Simulation summary

Task: estimate the SevenNet-0 (machine-learned potential) result for SnZrScN [P-6m2].
Answer: volume per atom 17.3 Å^3/atom